Computed values

compound	case	functional	remark	core-level Hf 4f7/2 binding-energy shift (relative to the substrate's own line) [eV]
hydroxylated monoclinic HfO$_2$($\bar{1}$11) surface (2.3 terminal OH/nm², 2.3 bridging OH/nm²)	surface Hf atom (bonded to 6 O, and to F of the adsorbate; 1.9 Å below the adsorbate-free surface's top heavy atom) beside intact adsorbed SF6, at a coverage of 0.76/nm²	PBEsol ΔSCF on r²SCAN+rVV10 geometries	its lab check passed, but had no case like this; less sure for a transition metal in a compound	-0.07